DFT results

At the r²SCAN level, W₃CrO₁₂ (#8) (at 5 GPa) shows a calculated smallest direct gap of 1.377 eV. At the PBEsol level, Ca₂Ni₂O₅ (#123) shows a volume of 11.0 Å³ per atom.